crystal  symmetry  system  theory  remark  result
1T-ZrS2 monolayer, free-standing, with adjacent upper-face and lower-face S vacancies at minimum separation and one Fe atom  -  at the transition state for passing through  r2SCAN+rVV10  the spin state depends on the k-mesh  Hirshfeld moment of Fe 2.17 μB; net spin moment 2 μB
amorphous 1:4:1 indium-gallium-zinc oxide  -  In atom (neighbours O at 2.01, 2.11, 2.22, 2.34 and 2.37 Å; nearest metal Ga at 2.94 Å; 2.32 Å from the defect) at an O vacancy (charge +1; the missing O was bonded to 3 In and 1 Ga; nearest metals Ga at 1.9 Å, In at 2.3 Å, In at 2.6 Å, In at 2.6 Å and Ga at 3.2 Å)  DFT-r2SCAN  a learned potential made the glass; this form is never the stable one in HSE06  net s spin on the atom (in its PAW sphere) 0.024 electrons; net p spin on the atom (in its PAW sphere) 0.013 electrons; net d spin on the atom (in its PAW sphere) 0.005 electrons
TeH(CF3) → TeH + CF3 (gas phase)  -  -  CCSD(T)//ωB97X-D3(BJ)  not checked against measurements  bond dissociation energy at 0 K 2.15 eV
a-SiO2 with an OH site density of 4.1 sites/nm²  -  reaction OH* + Hhfac → hfac* + H2O (Hhfac = hexafluoroacetylacetone (enol)), 1.45 nm² cell, gas at 10 Pa  transition-state theory on ωB97M-V//r2SCAN+rVV10  r2SCAN+rVV10 missed its lab check on sticking probabilities; one patch of a glass that a learned potential made; the slab has a lower form  log10 of the net rate per site in s⁻¹, ignoring competing reactions (150 °C) -7.9; log10 of the net rate per site in s⁻¹, ignoring competing reactions (250 °C) -7.1; log10 of the net rate per site in s⁻¹, ignoring competing reactions (350 °C) -6.5; log10 of the net rate per site in s⁻¹, ignoring competing reactions (450 °C) -6.1
gaseous AlCl3(NHMe2)  -  name: trichloro(dimethylamine)aluminium  B2GP-PLYP-D3(BJ)//ωB97X-D3(BJ)  not checked against measurements; the ion is at best metastable; a dipole-bound anion wouldn't show in this basis  adiabatic electron affinity -0.40 eV
an isolated pair of neutral Si and W atoms  -  lowest electronic state found, relative to the separate atoms  scalar-relativistic PBE0  not checked against measurements  interaction energy (0.25 Å apart) 9685.5 eV; interaction energy (0.3 Å apart) 6154.6 eV; interaction energy (0.35 Å apart) 4116.6 eV; interaction energy (0.4 Å apart) 2862.6 eV; interaction energy (0.45 Å apart) 2039.1 eV; interaction energy (0.5 Å apart) 1470.4 eV
bare Cu2O(111)  -  ordered monolayer of the carboxylic acid C19H38O2 (R-COOH → RCOO* + H*, R = octadecyl, H* on a surface anion), 3.23 molecules per nm², 1 per cell  optB88-vdW on rev-vdW-DF2 geometries  this kind of calculation missed its lab check; such changes were mostly too negative; a non-stoichiometric surface may be more stable; protons moved, so the layer isn't quite the equation's product; includes a rearrangement of the surface  change in work function on coating (the step in the vacuum level, with no band bending) -1.38 eV
YAl3N4  Cm  interstitial C, an ordered alloy  DFT-HSE06  a lower state may be missing; a charge may not be stable; the host's gap may be too narrow; this method missed its lab check  transition level above valence band (+1/0) 2.53 eV; transition level below conduction band (+1/0) 1.21 eV; transition level above valence band (0/-1) 2.57 eV; transition level below conduction band (0/-1) 1.17 eV
titanium mononitride  Fm-3m  vacancy-mediated ruthenium diffusion, on Ti's site, paired with a vacancy of Ti, rich limits set by the pure elements or spontaneous vacancies, ignoring other compounds  DFT-r2SCAN  this method missed its lab check; diffusion in real samples may be far faster  activation energy of diffusion with equilibrium vacancies (Ti-rich) 5.55 eV; activation energy of diffusion with equilibrium vacancies (N-rich) 3.34 eV
amorphous 5:1:6 indium-gallium-zinc oxide  -  O atom (neighbours Zn at 2.05 Å (which has 4 O), In at 2.08 Å (5 O), In at 2.17 Å (6 O), In at 2.18 Å (6 O)), defect-free, quenched sample 1  LAK ΔSCF on r2SCAN geometries  not checked against measurements; a learned potential made the glass  core-level O 1s binding-energy shift (relative to its element's mean in the defect-free film) 0.01 eV
h-BN-like AlN with 8.33% B substitution on the cation sublattice, layers constrained to be planar  -  clamped to the wurtzite phase's (0001) plane at +3% biaxial strain, one quasi-random Al44B4N48 cell  HSE06 on r2SCAN+rVV10 geometries  this method missed its lab check  calculated band gap (counting any defect levels) 4.55 eV
oxygen vacancy near the Al2O3/Al0.25Ga0.75N(0001) interface  -  1.1 Å into the amorphous Al2O3 from interface 1, the Ga face, (0001), of Al0.25Ga0.75N against Al2O3, at a site bonded to 2 Al + 1 Ga  DFT-HSE06  one site in one model; a metastable level; this method missed its lab check; includes rebonding  vertical level above valence band of Al0.25Ga0.75N (charge +1 to 0) 3.79 eV; relaxation energy after the vertical transition (charge +1 to 0) 1.20 eV; vertical level above valence band of Al0.25Ga0.75N (charge 0 to +1) 1.21 eV; relaxation energy after the vertical transition (charge 0 to +1) 1.39 eV; mass-weighted displacement ΔQ between the charge states (+1/0) 4.3 amu^½ Å
gas-phase ion-pair formation e⁻ + Fe(C2Me2)(CO)3 → Fe(CO)3⁻ + MeC≡CMe⁺ + e⁻  -  C2Me2: 2-butyne  r2SCAN-D4//ωB97X-D3(BJ)  not checked against measurements; the double hybrid and the other functionals disagree; a ground state's spin is unsure  thermochemical threshold energy at 0 K 9.18 eV
dimerized Ge(100)-(2×1) surface saturated with one H atom per dimer atom  -  reaction Ge-H* + GeCl4 → Ge-Cl* + GeHCl3, 1.28 nm² cell, gas at 10 Pa  transition-state theory on rev-vdW-DF2//r2SCAN+rVV10  this method missed its lab check on sticking probabilities; with estimated vibrations  Arrhenius activation energy of the reaction from the adsorbed state (250 °C) 0.94 eV; log10 of the rate constant of the reaction from the adsorbed state in s⁻¹ (250 °C) 3.3; log10 of the reverse rate constant in s⁻¹ (250 °C) 0.6; log10 of the reaction probability per collision (250 °C) -10.5
m-hafnia  -  oxygen vacancy defect, on the O site with 4 Hf neighbours at a mean 2.20 Å, net spin 1 μB at charge +1 and 0 μB at charge 0, in a metastable form at charge +1  DFT-r2SCAN  the host also self-traps holes; such energies were too low in their lab check  vertical emission energy if radiative (hole capture at charge 0) 2.00 eV; vertical photoionization energy (hole release from charge +1) 3.88 eV
substitutional Cu on the Al site at the Σ3 (111)[1-10] symmetric tilt grain boundary of CsCl-type NiAl  -  substituting for Al 1.8 Å from the boundary plane, one solute atom per 0.57 nm²  DFT-r2SCAN  not checked against measurements  segregation energy from a substitutional site in bulk NiAl (negative if bound) 0.13 eV
gas-phase reaction [InMe2I]2 → 2 InMe2I  -  -  a collision-limit estimate on r2SCAN-D4//PBE0-D3(BJ)  not checked against measurements  log10 of an upper bound on the high-pressure rate constant in s⁻¹ (200 °C) 6.5; log10 of an upper bound on the high-pressure rate constant in s⁻¹ (300 °C) 8.7; log10 of an upper bound on the high-pressure rate constant in s⁻¹ (400 °C) 10.3
polar orthorhombic (Pca21) ZrO2 with Lu on 6.25% of the cation sites and compensating vacancies on 1.56% of the O sites  -  (001) film at 0% biaxial strain, one quasi-random Zr30Lu2O63 cell  DFT (LDA)  not checked against measurements  mean static permittivity (at fixed strain) 24.5; static permittivity normal to the film (at fixed strain) 26.6; mean optical permittivity 5.41; static permittivity along the long axis a (at fixed strain) 20.9; static permittivity along b (at fixed strain) 26.0; static permittivity along the polar axis c (at fixed strain) 26.6
dissociative attachment process e + ZrCl3Br → Br⁻ + ZrCl3 in the gas phase  -  -  B2GP-PLYP-D3(BJ)//ωB97X-D3(BJ)  not checked against measurements  thermochemical threshold energy at 0 K 1.08 eV
Pt at the Σ3 (111)[1-10] symmetric tilt grain boundary in fcc Cu  -  one solute atom per 0.66 nm²  DFT-r2SCAN  this method missed its lab check  segregation energy from a substitutional site in bulk Cu (negative if bound) (most stable site) 0.02 eV
amorphous InGaZnO4 (cooled at 3 K/ps)  -  H atom (of a hydroxyl; nearest O at 0.983 and 1.77 Å; its O has Zn at 1.96 Å (which has 4 O), In at 2.17 Å (6 O)) at interstitial H (charge +1; as a hydroxyl; nearest metals Zn at 2.3 Å, Ga at 2.4 Å, In at 2.5 Å, In at 2.8 Å and Zn at 3.0 Å)  DFT-r2SCAN  such values missed their lab check, which had only other elements; a learned potential made the glass; includes a lasting rearrangement of the glass  quadrupole coupling C_Q of ²H 0.233 MHz; field-gradient asymmetry η 0.06
YRuSi  Pnma  r2SCAN structure, axes b < a < c  PBEsol + Boltzmann transport with a constant mean free path  not checked against measurements  transverse orbital magnetoresistance Δρ/ρ (averaged over three axes, with field times mean free path at 100 T nm) 1.6 %; transverse orbital magnetoresistance Δρ/ρ (averaged over three axes, with field times mean free path at 1000 T nm) 45 %; longitudinal orbital magnetoresistance Δρ/ρ (averaged over three axes, with field times mean free path at 100 T nm) 0.77 %; longitudinal orbital magnetoresistance Δρ/ρ (averaged over three axes, with field times mean free path at 1000 T nm) 17 %
zinc-blende ZnSe  -  molybdenum at an interstitial site  DD-RSH-CAM  a lower state may be missing; this method missed its lab check on levels  emission width at 300 K (hole capture at charge +1) 0.30 eV
Ga2O3 (amorphous)  -  O atom (bonded to 3 Ga; 2.81 Å from the defect) at an O vacancy holding one H (charge +1; as H on metal; the missing O was bonded to 3 Ga; nearest metals Ga at 1.7 Å, Ga at 1.8 Å, Ga at 2.4 Å, Ga at 3.0 Å and Ga at 3.1 Å)  LAK on r2SCAN geometries  such values missed their lab check; a learned potential made the glass; includes a lasting rearrangement of the glass  quadrupole coupling C_Q of ¹⁷O 3.77 MHz